GeSSe in P21/c / r²SCAN+rVV10 / Ge root mean square displacement (1D RMSD) at 298 K 0.128 Å / Se root mean square displacement (1D RMSD) at 298 K 0.143 Å / S root mean square displacement (1D RMSD) at 298 K 0.141 Å
BeSe in P42/mnm / r²SCAN / Be root mean square displacement (1D RMSD) at 298 K 0.097 Å / Se root mean square displacement (1D RMSD) at 298 K 0.081 Å
Hf6N8Sc in Fm-3m / r²SCAN / Sc root mean square displacement (1D RMSD) at 298 K 0.050 Å / Hf root mean square displacement (1D RMSD) at 298 K 0.054 Å / N root mean square displacement (1D RMSD) at 298 K 0.059 Å
BiRuS in P21/c / r²SCAN / Bi root mean square displacement (1D RMSD) at 298 K 0.064 Å / Ru root mean square displacement (1D RMSD) at 298 K 0.057 Å / S root mean square displacement (1D RMSD) at 298 K 0.066 Å
Mg2O6ScTa in R3 / r²SCAN / Mg root mean square displacement (1D RMSD) at 298 K 0.073 Å / Sc root mean square displacement (1D RMSD) at 298 K 0.063 Å / Ta root mean square displacement (1D RMSD) at 298 K 0.054 Å / O root mean square displacement (1D RMSD) at 298 K 0.071 Å
BaMnO2Se in Cmcm / r²SCAN / Ba root mean square displacement (1D RMSD) at 298 K 0.107 Å / Mn root mean square displacement (1D RMSD) at 298 K 0.088 Å / O root mean square displacement (1D RMSD) at 298 K 0.108 Å / Se root mean square displacement (1D RMSD) at 298 K 0.114 Å
Ga2P4Sr3 in C2/c / r²SCAN / Sr root mean square displacement (1D RMSD) at 298 K 0.107 Å / Ga root mean square displacement (1D RMSD) at 298 K 0.090 Å / P root mean square displacement (1D RMSD) at 298 K 0.092 Å
FeSe2Tl in C2/m / r²SCAN+rVV10 / Tl root mean square displacement (1D RMSD) at 298 K 0.216 Å / Fe root mean square displacement (1D RMSD) at 298 K 0.132 Å / Se root mean square displacement (1D RMSD) at 298 K 0.152 Å
LaPtSbO6 in P312 / r²SCAN / La root mean square displacement (1D RMSD) at 298 K 0.076 Å / Pt root mean square displacement (1D RMSD) at 298 K 0.060 Å / Sb root mean square displacement (1D RMSD) at 298 K 0.062 Å / O root mean square displacement (1D RMSD) at 298 K 0.086 Å
Se2Sr3Te in P-3m1 / r²SCAN+rVV10 / Sr root mean square displacement (1D RMSD) at 298 K 0.099 Å / Te root mean square displacement (1D RMSD) at 298 K 0.098 Å / Se root mean square displacement (1D RMSD) at 298 K 0.097 Å
potassium enneahydridorhenate in P-62m / r²SCAN / K root mean square displacement (1D RMSD) at 298 K 0.165 Å / Re root mean square displacement (1D RMSD) at 298 K 0.127 Å / H root mean square displacement (1D RMSD) at 298 K 0.207 Å
BCuSSe in Cc / r²SCAN / Cu root mean square displacement (1D RMSD) at 298 K 0.099 Å / B root mean square displacement (1D RMSD) at 298 K 0.078 Å / Se root mean square displacement (1D RMSD) at 298 K 0.071 Å / S root mean square displacement (1D RMSD) at 298 K 0.072 Å